Simulation summary

compound	symmetry	system	method	remark	result
HfMoGe4	C2/m	-	HSE03	-	density of electronic states g(E) within roughly 0.2 eV on either side of the Fermi level 0.268 states/eV per atom
MgLaZn	P-62m	-	HSE	-	density of electronic states g(E) within roughly 0.2 eV on either side of the Fermi level 0.724 states/eV per atom; arithmetic mean of the Voigt and Reuss shear moduli 20.52 GPa; Young's modulus E in the Hill approximation 53.10 GPa; elastic modulus C11 60.53 GPa; elastic modulus C12 34.08 GPa; elastic modulus C13 30.22 GPa
LaNiO4	P-1	-	TASK	-	density of electronic states g(E) within roughly 0.2 eV on either side of the Fermi level 0.455 states/eV per atom; degree of spin polarisation around E_F -99.83 %; largest on-site spin moment 0.602 Bohr magnetons
C3Nb4Ti2	P-3m1	-	r2SCAN+SOC	-	density of electronic states g(E) within roughly 0.2 eV on either side of the Fermi level 0.816 states/eV per atom
CaLiSn	I4/mmm	-	PBEsol+D3(BJ)	-	density of electronic states g(E) within roughly 0.2 eV on either side of the Fermi level 0.594 states/eV per atom
Al2As2InN	Cm	-	r2SCAN+SOC	-	density of electronic states g(E) within roughly 0.2 eV on either side of the Fermi level 0.037 states/eV per atom
C3NbTaW2	R3m	-	HSE	-	density of electronic states g(E) within roughly 0.2 eV on either side of the Fermi level 0.347 states/eV per atom
CuAl	Pm-3m	+1.6% biaxial strain in the (001) plane	BEEF-vdW	-	density of electronic states g(E) within roughly 0.2 eV on either side of the Fermi level 0.318 states/eV per atom; avg. Fermi velocity v_F 9.251 10⁵ m/s; mean in-plane stress (negative in compression) -2.554 GPa
SrMgAu2Ga2	P-3m1	-	optB88-vdW	-	density of electronic states g(E) within roughly 0.2 eV on either side of the Fermi level 0.376 states/eV per atom
Ta2TiW5	I4/mmm	-	GGA-PBEsol	-	density of electronic states g(E) within roughly 0.2 eV on either side of the Fermi level 0.797 states/eV per atom
AuInO2	R-3m	-	LDA+U	-	density of electronic states g(E) within roughly 0.2 eV on either side of the Fermi level 0.133 states/eV per atom
Hf2TaMo3	P4mm	-	LDA	-	density of electronic states g(E) within roughly 0.2 eV on either side of the Fermi level 0.977 states/eV per atom
BaRhIrAl2	I-4m2	on the lattice of BaRhIrSn2	SG4	-	density of electronic states g(E) within roughly 0.2 eV on either side of the Fermi level 0.407 states/eV per atom
Co4NiTi	F-43m	on the lattice of TiIrCo4	rev-vdW-DF2	doubtful	density of electronic states g(E) within roughly 0.2 eV on either side of the Fermi level 1.577 states/eV per atom; degree of spin polarisation around E_F -75.25 %; largest on-site spin moment 1.413 Bohr magnetons
Si2Ti2V	P4/mbm	-	MS2	-	density of electronic states g(E) within roughly 0.2 eV on either side of the Fermi level 0.513 states/eV per atom
AgCuScZn	F-43m	-	GGA-PBEsol	-	density of electronic states g(E) within roughly 0.2 eV on either side of the Fermi level 0.597 states/eV per atom; avg. Fermi velocity v_F 5.175 10⁵ m/s; arithmetic mean of the Voigt and Reuss shear moduli 24.09 GPa; Young's modulus E in the Hill approximation 67.26 GPa; elastic modulus C11 122.9 GPa; elastic modulus C12 99.94 GPa
AuCsF6Rb	Cm	+3% biaxial strain in the (010) plane	r²SCAN	doubtful: the average over energy may be far from the value at the Fermi level itself, and can even change the other way	density of electronic states g(E) within roughly 0.2 eV on either side of the Fermi level 0.602 states/eV per atom
GaN4Sb3	P3m1	-	GGA-PBEsol	-	density of electronic states g(E) within roughly 0.2 eV on either side of the Fermi level 0.325 states/eV per atom
Hf4PtPd	P4/mmm	+2.4% uniaxial strain along [001], other dimensions held	HSE	-	density of electronic states g(E) within roughly 0.2 eV on either side of the Fermi level 0.466 states/eV per atom; σ (uniaxial, tension positive) 3.667 GPa
D022 MoNi3	-	-	r²SCAN	-	density of electronic states g(E) within roughly 0.2 eV on either side of the Fermi level 0.714 states/eV per atom; avg. Fermi velocity v_F 3.228 10⁵ m/s; Drude plasma energy ħω_p averaged over directions 4.551 eV; intraband plasma frequency ω_p (E ∥ ab) 5.277 eV; bare c-axis plasma frequency ω_p,c 2.540 eV; ρ_0λ averaged over transport directions 8.735 10⁻¹⁶ Ω m²
MnV3Zr2	R-3m	-	r²SCAN	-	density of electronic states g(E) within roughly 0.2 eV on either side of the Fermi level 1.071 states/eV per atom
Sc2AgZn	Cmcm	-	r²SCAN	-	density of electronic states g(E) within roughly 0.2 eV on either side of the Fermi level 0.679 states/eV per atom
InSe2V	P-6m2	+2.25% shear strain between [0001] and [1-100]	WC	-	density of electronic states g(E) within roughly 0.2 eV on either side of the Fermi level 0.559 states/eV per atom; avg. Fermi velocity v_F 3.484 10⁵ m/s
Ca2AuAg	P4/mmm	-	r²SCAN	-	density of electronic states g(E) within roughly 0.2 eV on either side of the Fermi level 0.685 states/eV per atom; avg. Fermi velocity v_F 6.358 10⁵ m/s; Drude plasma energy ħω_p averaged over directions 6.412 eV; intraband plasma frequency ω_p (E ∥ ab) 6.508 eV; bare c-axis plasma frequency ω_p,c 6.215 eV; ρ_0λ averaged over transport directions 9.536 10⁻¹⁶ Ω m²